DFT results

PBE+D3(BJ) run on hexagonal Mo1 S4 Ta1 (space group P-6m2, #187), Cl atom occupying a S lattice site (ClS) (next to 3 Mo), Cl doping level: 25% finished: cell parameter a = 3.229 angstrom, c-axis lattice parameter = 12.12 angstrom, average distance from the dopant site to its 3 nearest neighbors = 2.551 angstrom, relative change in mean atomic volume = 1.128 %
PBE0@PBE run on rhombohedral ordered Cd0.5Zn0.5Te (space group R3m, #160), (11-20) face, 6.6 Å thick film finished: E_vac − E_CBM = 3.10 eV
WC run on monoclinic ordered CoGe0.5Si0.5 (space group P21, #4) finished: mean atomic volume = 11.4 Å^3/atom
DFT (PBEsol) run on tetragonal Ir2 Pd1 (space group I4/mmm, #139), Ag atom occupying an Ir lattice site (AgIr), -0.8% biaxial strain in the (001) plane, 1/18 doping finished: substitutional energy = 1.09 eV